Ba3MgO4 (Pm-3m); HSE06 hybrid DFT; calculated bandgap 1.77 eV
intermetallic CaMgPd$_2$Zn (No. 119); DFT (PBEsol); mean atomic volume 19.1 Å^3/atom
intermetallic CaTiIrIn (No. 216); r2SCAN meta-GGA; m$_h$* (harmonic average over directions) 1.023 mₑ; G$_{Hill}$ 33.48 GPa; aggregate Young's modulus Y (VRH) 92.12 GPa; C$_{11}$ 168.2 GPa; C$_{12}$ 101.3 GPa
W$_2$Nb$_2$S$_4$Te$_3$Se (No. 6); rVV10; DOS within ~0.4 eV of E$_F$ 0.453 states/eV per atom; G$_{Hill}$ 25.44 GPa; aggregate Young's modulus Y (VRH) 64.50 GPa; maximum phonon frequency at Γ (simulation cell) 362.1 cm^-1; ν$_{VRH}$ 0.268